DFT results

SCAN predicts that 3C-SiC (F-43m, no. 216) has an electron effective mass m* of 0.29 m0. Measurements on it find an electron mass of 0.32 m_e (3C, conductivity).